Calculated properties

Compound; Space group; Method; Result
Tl2YBiSe4; P2/m, no. 10; r2SCAN+rVV10; calculated least direct gap with spin-orbit coupling 0.67 eV
Hf3Po2; I4/mmm, no. 139; r2SCAN+rVV10; "nearest neighbours (Hf–Po) 3.03 Å; nearest neighbours (Hf–Hf) 3.11 Å"
Cu2AlTeSe2; Cmc21, no. 36; r²SCAN; states at Fermi level with spin-orbit coupling 0.53 per eV per atom
Li3Y2PuS6; C2/m, no. 12; r²SCAN; "electrons per atom (filled shells, Y 4d) 1.8; electrons per atom (filled shells, Pu 6d) 2.1; electrons per atom (filled shells, Pu 5f) 5.3; band centre from the valence band top (filled shells, Pu 5f) -0.61 eV; electrons per atom (filled shells, S 3p) 4.8; band centre from the valence band top (filled shells, S 3p) -2.94 eV"
IrPtZnGa; Pmmm; r²SCAN; volume 14 Å³/atom
CuNi2Te3; P21/m; r2SCAN+rVV10; states at Fermi level with spin-orbit coupling 0.52 per eV per atom
Ag2PbAuCl8; P2/m, no. 10; HSE; calculated gap of one spin 0.89 eV
Sc6InP2Se3; C2/m, no. 12; r²SCAN; "mean Bader basin volume (Sc) 11.4 Å³; mean Bader basin volume (In) 33.1 Å³; mean Bader basin volume (P) 28.4 Å³; mean Bader basin volume (Se) 29.8 Å³"